First-principles data

When the initial uptake of tricarbonyl(trimethylenemethane)ruthenium after the inhibitor acetic acid (100 Pa; a full layer wherever it stays) on bare Ru(0001) versus amorphous TiO2 with 4.1 OH per nm² (precursor at 10 Pa) is calculated with transition-state theory on r2SCAN+rVV10 (no better than guessing on published processes) (remark: this method missed its lab check on sticking probabilities; first steps on ideal surfaces, not a film's selectivity; one patch of a glass that a learned potential made; this approach missed its lab check on selectivity; uptake on Ru(0001) is rough; uptake on TiO2 may be too high), the log10 of the ratio of the uptake rate on Ru(0001) to that on TiO₂ at 150 °C is -9.7, the log10 of the ratio of the uptake rate on Ru(0001) to that on TiO₂ at 250 °C is -7.9 and the log10 of the ratio of the uptake rate on Ru(0001) to that on TiO₂ at 350 °C is -6.7.